| compound | space group | system | method | remark | result |
|---|---|---|---|---|---|
| wurtzite GaN | - | pair made of an As substitutional on N and a Mg substitutional on Ga, charge 0, spin 1/2, about C3v symmetry, nucleus: Ga with 4 N at 1.93 to 2.00 Å, 4.88 Å from the atom with the most spin, mean of 3 alike | PBEsol on HSE06 geometries | the isotropic part lacks core polarization | isotropic hyperfine parameter a(⁶⁹Ga) -0.20 MHz; axial hyperfine coupling constant b of ⁶⁹Ga (with A∥ = a + 2b) 3.64 MHz |
| cubic BN | F-43m, No. 216 | Fe substitutional on B, charge -1, spin 2, about D2d symmetry, nucleus: N with 4 B at 1.56 to 1.59 Å, 3.0 Å from the atom with the most spin, mean of 8 alike | DD-PBE0 on HSE06 geometries | - | a_iso(¹⁴N) 0.37 MHz; ¹⁴N anisotropic hyperfine constant b (A∥ = a + 2b) 0.21 MHz; C_Q(¹⁴N) -0.19 MHz; net spin within the atom's Voronoi cell 0.005 electrons |
| monoclinic ZrO₂ | - | pair made of a Ge substitutional on Zr and a Ta substitutional on Zr, lowest-energy configuration for each charge state | HSE06 hybrid DFT | not checked against measurements | lowest principal value of the force dipole tensor at defect charge q = +1, Fermi level at the top of the valence band (positive when it dilates the crystal) -20.2 eV; second-largest principal value of the elastic dipole tensor P_ij at q = +1 with the Fermi level at the valence band edge (positive sign for expansion) -12.3 eV; most positive principal value of the elastic dipole tensor for charge state +1, Fermi level pinned at the VBM (positive for an expansive defect) -1.9 eV |
| wurtzite AlN | P6₃mc, No. 186 | pair made of a Ga substitutional on Al and a Ge substitutional on Al, charge +1, atom: Ga with 4 N at 1.93 to 1.98 Å, part of the defect | HSE06 ΔSCF on r²SCAN geometries | such values missed their lab check, which had only other elements | ΔE_B(Ga 2p) relative to Ga_Al (q = 0) 0.58 eV |
| gadolinium-doped tetragonal Hf₀.₇₅Zr₀.₂₅O₂ (space group P42/nmc) with Gd on 6.25% of its cation sites and compensating vacancies on 1.56% of its O sites | - | 0 GPa, Hf₂₃Zr₇Gd₂O₆₃ quasirandom supercell, single configuration | DFT-LDA | not checked against measurements | shortest axis of the pseudocubic unit cell 5.033 Å; pseudocubic lattice parameter b_pc, with a_pc ≤ b_pc ≤ c_pc 5.056 Å; long-axis lattice parameter of the pseudocubic cell 5.078 Å |
| anatase TiO₂ | I4₁/amd, No. 141 | Cr substitutional on Ti, charge 0, spin 1, about C2v symmetry, nucleus: Cr with 6 O at 1.77 to 2.06 Å, part of the defect and with the most spin | PBEsol on HSE06 geometries | - | net spin within the atom's Voronoi cell 1.829 electrons |
| the reaction CH2CHCH2* → CH2CHCH* + H* on Al-terminated Ni2Al3(10-11) | - | - | optB88-vdW//rev-vdW-DF2 | the same calculation in rev-vdW-DF2 missed its lab check | intrinsic activation energy of the surface step, from the adsorbed reactant 1.33 eV |
| amorphous indium-zinc oxide (2:1 In:Zn) | - | In atom (bonded to 6 O; 3.84 Å from the defect) at an O vacancy holding one H (charge +1; as H on metal; the missing O was bonded to 2 In and 1 Zn; nearest metals Zn at 1.8 Å, In at 2.1 Å, In at 2.6 Å, In at 3.7 Å and Zn at 3.8 Å) | r2SCAN meta-GGA | not checked against measurements; a learned potential made the glass; includes a lasting rearrangement of the glass; without the cell's charged background, about 0.2 eV higher per unit of positive charge; with the core hole its sign may differ | In 1s binding energy shift without final-state effects, relative to the In average in the defect-free film -0.20 eV; defect-induced initial-state shift in the In 1s binding energy of the same atom 0.14 eV |
| the reaction (Cp)* → cyclo[CCHCHCHCH]* + H* on Si-terminated NiSi2(111) precovered with 5.2 CH3 per nm² | - | 1.15 nm² cell | optB88-vdW//rev-vdW-DF2 | not checked against measurements | reaction energy at infinite separation of the adsorbed species 0.12 eV |
| cubic InP (indium phosphide) | F-43m, No. 216 | Ge_P at the In core of the 30° Shockley partial dislocation, Burgers vector 1/6⟨112⟩, line along ⟨110⟩, glide plane (111), core structure: glide set, with its core atoms paired along the line, one defect per 16.7 Å of line | r2SCAN meta-GGA | this method missed its lab check in Si; includes the potential of a charged line, which depends on the cell | E_bind to the dislocation, positive when bound, E_F at 65% of E_g from the valence band maximum, q_core = +1 and q_bulk = -1 0.47 eV; binding energy to the dislocation in charge state +1 (positive = attractive) 1.72 eV; binding energy to the dislocation in charge state -1 (positive = attractive) 0.19 eV |
| AlSb | F-43m | recoiling Sb atom, bonded to 4 Al, 144-atom cell at 0 K, kicked along [0.32 -0.48 1], 26° from pointing at a bonded neighbour, on a line that passes 1.2 Å from the Al atom 2.4 Å ahead, one trajectory after a recoil of 14.3 eV | RPBE on r²SCAN geometries | not checked against measurements | excess energy of the relaxed damaged cell over the undamaged cell 3.88 eV |
| wet-etch cleavage of the Hf–O bond of Hf(OH)₃–OAl(OH)₂(H₂O) (doped/mixed HfO₂ cluster model) by HF(aq) with H₃O⁺(aq) | - | with 3 extra waters treated explicitly, 1 mol L⁻¹ preassembled etchant, metal first coordinates the incoming group | ωB97M-V/SMD//B3LYP-D4 | this method missed its lab check; includes the metal's uptake of water; the metal may hold too few waters; forms with a further bridge, which can be much lower, were left out | reactant-complex free energy at 25 °C, referenced to the free reactants -127.9 kJ/mol; free energy of the Hf–F bond-forming transition state TS1 relative to the isolated reactants at 25 °C -81.8 kJ/mol |
| 2H-MoS₂ (P63/mmc) with 12.5% of the Mo atoms replaced by Zr (2.3×10²¹ cm⁻³) | - | bulk layered material, ordered neutral dopants, lattice constants fixed at pristine r2SCAN+rVV10 values, SOC neglected | r²SCAN on r²SCAN+rVV10 geometries | not checked against measurements | undoped-host energy of the K conduction-band valley measured from the conduction band minimum 0.064 eV |
| gaseous CF2ClCF2Cl | - | name: 1,2-dichlorotetrafluoroethane | binary-encounter-Bethe (BEB) theory on G0W0 levels//ωB97X-D3(BJ) | not checked against measurements | σ_ion (total, electron impact, 200 eV) 11.7 Å²; σ_ion (total, electron impact, 500 eV) 7.37 Å²; σ_ion (total, electron impact, 1000 eV) 4.61 Å² |
| alpha-cristobalite SiO₂ (101) surface carrying 4.9 × 10¹⁴ single silanols/cm² | - | band of the bend of CH bonded to two C and Ru (the lower in wavenumber of 2 such; one mode per cell) at the reacting site after the step O-H* + Ru(EtCp)(dmpd) → O-Ru(dmpd)* + EtCpH (dmpd = 2,4-dimethylpentadienyl), simulation cell of 1.6 nm² | r²SCAN+rVV10 | not checked against measurements; the product may have lower forms | integrated IR absorption intensity per cell, polarised along the surface normal 0.3 km/mol |
| orthorhombic Pmc2₁ MgZnO₂ with Si at 1.3×10²¹ cm⁻³ on 6.25% of Zn sites | - | ordered alloy, neutral dopants in a periodic supercell, undoped r2SCAN lattice parameters, without SOC | LAK on r²SCAN geometries | not checked against measurements | E_F − E_CBM of the pure host at equal electron concentration with a homogeneous compensating background charge 1.560 eV |
| diamond (C) | - | pair made of the vacancy and the vacancy, charge -1, spin 1/2, about Cs symmetry, nucleus: C with 3 C at 1.50 to 1.51 Å, 3.05 Å from the atom with the most spin | HSE06 hybrid DFT | may be spin-contaminated | smallest-magnitude principal component of the carbon-13 HFC tensor 109 MHz; principal ¹³C hyperfine coupling constant of intermediate magnitude 111 MHz; A(¹³C) principal value (largest in magnitude) 237 MHz; core-polarization correction to the ¹³C Fermi-contact hyperfine coupling -48.8 MHz |
| (Zn, Hf)-codoped w-GaN with Zn on 8.33% and Hf on 8.33% of cation sites | - | (0001) growth plane, +2% biaxial strain, one quasi-random Ga₄₀Zn₄Hf₄N₄₈ simulation cell, free of domain walls | r²SCAN+rVV10 | this method missed its lab check | out-of-plane d33,f of a substrate-clamped film 5.07 pm/V |
| reaction Ru(EtCp)(dmpd)* → Ru(EtCp)* + dmpd* on Ru(10-15) | - | dmpd: 2,4-dimethylpentadienyl | rev-vdW-DF2 | this method missed its lab check | intrinsic activation energy of the surface step, from the adsorbed reactant 0.19 eV; E_a,app (from the gas-phase reactant) -3.93 eV |
| an extra O atom in amorphous W4N | - | in one cell, at the most stable site, with nearby atoms W 2.07, W 2.11, W 2.11, W 2.23 Å away, without zero-point energy | RPBE on rescaled r²SCAN geometries | not checked against measurements; a most stable site has a host atom moved to another place, and a lower one may have been missed; a learned potential made the glass | solution energy E_s per dissolved atom at the energetically preferred site, from O₂ gas (spin S = 1) -2.41 eV |
| adsorbate-free Pd (111) facet | - | surface Pd atom (bonded to H and 9 Pd; level with the adsorbate-free surface's top heavy atom; one of 4 alike) beside reacted H2 (split into 2 × H (on Pd)), θ = 0.95 nm⁻² | r²SCAN ΔSCF on r²SCAN+rVV10 geometries | other products may be lower | Pd 3d5/2 core-level binding energy relative to E_F (calibrated against one experimental peak) 335.06 eV; ΔBE(Pd 3d5/2) vs. the substrate peak -0.03 eV; Pd 3d5/2 CLS in the initial-state approximation, relative to the substrate peak -0.31 eV; final-state relaxation term in BE(Pd 3d5/2) − BE(substrate Pd 3d5/2) 0.28 eV |
| intermediate of the gas-phase ligand exchange MnCp2 + Al(CH3)3 → Mn(CH3)Cp + Al(CH3)2Cp | - | sextet, with both the old and the new bonds | PBE0-D3(BJ)//ωB97X-D3(BJ) | not checked against measurements; a ground state's spin is unsure | relative enthalpy ΔH at 298 K (isolated reactants taken as zero) -51.2 kJ/mol |
| Ga on Nb's site in amorphous NbN | - | mean over sites | RPBE on r²SCAN geometries | not checked against measurements; a learned potential made the glass; some hops differ from the host atom's; only 2 sites gave a value; sites were chosen for an easy hop of the host's atom | binding energy with an adjacent niobium vacancy, positive when binding is favorable 0.08 eV |
| Al2SbAs | P-4m2 | N on Sb's site, an ordered alloy, with the pure elements as reservoirs | rev-vdW-DF2 with HSE06 band edges | not checked against measurements | formation energy (E_F = E_g/2) -0.88 eV; equilibrium charge state for a mid-gap Fermi level 0.00 e |
| TaN | P-6m2 | cleavage through a sheet of O on N sites in the (10-10) plane, WC-type structure, 2.95 O per nm² or 1 per 4 primitive cells of the plane, neutral cell, cut between atomic planes 1.70 Å apart, with N outermost on one side and Ta on the other | r²SCAN+rVV10 on r²SCAN geometries | not checked against measurements; r2SCAN probably overstates the clean faces' magnetism; the clean faces are a reconstruction, which may need heat to form | E_seg per O atom (bulk → relaxed cleavage surface, negative values weaken cohesion) -2.55 eV; relative shift of the relaxed separation work from the pure-crystal value -24.5 %; Griffith work of fracture after relaxation (both fracture surfaces together) 3.73 J/m^2 |
| Pt | Fm-3m | Y on Pt's site at the 1/2⟨110⟩ 60° dislocation, Burgers vector 1/2⟨110⟩, line along ⟨110⟩, glide plane (111), one defect per 8.3 Å of line | DFT (PBEsol) | - | shortest interatomic distance to Y in the bulk crystal 2.77 Å; Löwdin atomic charge on Y (bulk) -0.25 e |
| m-phase (P21/c) ZrO₂(001) capacitor with Pt(110) top and bottom electrodes shorted together | - | 8-cation-layer film on the polar-phase lattice, 2-fold axis a parallel to the polar phase's long axis, fcc Pt coherently strained to the film, sharp interfaces, monodomain | LDA on r²SCAN+rVV10 geometries | the same calculation in HSE06 missed its lab check; the electrode is strained by up to 5.3%; an electrode reconstructed | Φ_Bn averaged over both interfaces 1.44 eV; (Φ_p,top + Φ_p,bottom)/2 2.17 eV |
| amorphous In-Ga oxide (In:Ga = 2:1) | - | In atom (bonded to 5 O at 2.08 to 2.22 Å), defect-free, quenched sample 7 | r2SCAN meta-GGA | such values missed their lab check, which had only other elements; a learned potential made the glass | QCC C_Q for In-115 81 MHz; quadrupolar asymmetry 0.33 |
| SiH(GeH₃)(OH)-H + H2O (aqueous Si-H cleavage, SiGe cluster model) | - | associative mechanism, in pure water, 3 extra water molecules treated explicitly | ωB97M-V/C-PCM//B3LYP-D4 | this method missed its lab check | maximum Gibbs energy rise from the reactants or any minimum to a later transition state at 25 °C 108.2 kJ/mol; log₁₀(k_TST/s⁻¹) per bond (pure H₂O, 25 °C) -6.2 |
| MgF2(110) | - | ligand transfer F* + SiCl4 → Cl* + SiFCl3, which hands Cl to a top Mg atom (originally bonded to 5 F), 1.58 nm² cell | ωB97M-V//r²SCAN+rVV10 | r2SCAN+rVV10 missed its lab check on barriers; a more strongly bound state lies off this path | effective activation energy E_a,eff (largest uphill climb from any state to a later one, desorption included) 0.68 eV |
| polar orthorhombic (Pca21) Hf0.5Zr0.5O2 with La on 3.12% of the cation sites and H on 1.56% of the anion sites | - | stress-free, one quasi-random Zr16Hf15LaO63H cell | r²SCAN+rVV10 | not checked against measurements | computed E_g (counting any defect levels) 4.50 eV |
| reaction Cu(hfac)(cod)* → Cu(cyclo[CH2CH2CHCHCH2CHCHCH])(hfac)* + H* on Al-terminated θ-CuAl2(001) precovered with 1.6 hfac per nm² | - | 1.83 nm² cell, cod: 1,5-cyclooctadiene, hfac: hexafluoroacetylacetonate | harmonic transition-state theory on optB88-vdW//rev-vdW-DF2 | the same calculation in rev-vdW-DF2 missed its lab check on clean surfaces' barriers; the surface itself rearranges; the layer rearranges into a higher form than its reference, and a lower one may exist; an adsorbed state may be short-lived; it may split as it lands; the barrier may be far too high, as the path may not begin at the reactant's lowest pose; the barrier may be too low, as DFT didn't follow the whole path; may be too fast, as any rise to the separated fragments isn't counted | log10 of the forward rate constant in s⁻¹ at 200 °C -4.7; log10 of the forward rate constant in s⁻¹ at 300 °C -1.5; log10 of the forward rate constant in s⁻¹ at 400 °C 0.7 |